Computed values

* CuGa₅ in I4/mcm: r²SCAN number of 3d electrons per copper atom in filled states 9.6, DOS-weighted average of E − E_F over occupied Cu 3d states -4.19 eV, number of 4s electrons per gallium atom in filled states 1.2, DOS-weighted average of E − E_F over occupied Ga 4s states -6.04 eV, number of 4p electrons per gallium atom in filled states 2.0, DOS-weighted average of E − E_F over occupied Ga 4p states -4.45 eV
* LaPt₂Au₃ in Imm2: r²SCAN number of 5d electrons per lanthanum atom in filled states 2.2, DOS-weighted average of E − E_F over occupied La 5d states -3.50 eV, number of 4f electrons per lanthanum atom in filled states 0.2, DOS-weighted average of E − E_F over occupied La 4f states -2.57 eV, number of 5d electrons per platinum atom in filled states 9.1, DOS-weighted average of E − E_F over occupied Pt 5d states -2.87 eV